1. polar orthorhombic (Pca21) HfO2 with Ti on 6.25% of the cation sites, clamped to the polar phase's (001) plane at 0% biaxial strain, in its own lowest orientation, one quasi-random Hf30Ti2O64 cell: r2SCAN+rVV10 mean Bader net atomic charge on titanium 2.36 e, mean Bader net atomic charge on hafnium 2.73 e, mean Bader net atomic charge on oxygen -1.35 e